According to a learned potential, on a structure that the potential relaxed and DFT didn't, Zr2InYN2 [P6_3/mmc] has a mean atomic volume of the structure optimised with a machine-learned potential and not with DFT of 16.23 Å³/atom, a formation energy from a machine-learning potential on its own relaxed structure without DFT relaxation of -1.416 eV per atom and a MLIP energy above competing phases (MLIP-relaxed structure, no DFT relaxation) of 55 meV atom⁻¹.